Task: estimate the r²SCAN result for the amorphous phase of In-Ga-Zn-O with 3:1:1 cation stoichiometry (without defects) (remark: such values missed their lab check; a learned potential made the glass).
Answer: mean size of the quadrupole coupling C_Q of ⁶⁷Zn (highest of 4 quenched samples) 25.2 MHz, scatter (1σ) of the mean size of the quadrupole coupling C_Q of ⁶⁷Zn (over 4 quenched samples) 2.7 MHz, mean size of the quadrupole coupling C_Q of ⁷¹Ga (mean over 4 quenched samples) 17.4 MHz, mean size of the quadrupole coupling C_Q of ⁷¹Ga (lowest of 4 quenched samples) 15.7 MHz, mean size of the quadrupole coupling C_Q of ⁷¹Ga (highest of 4 quenched samples) 19.9 MHz and scatter (1σ) of the mean size of the quadrupole coupling C_Q of ⁷¹Ga (over 4 quenched samples) 1.8 MHz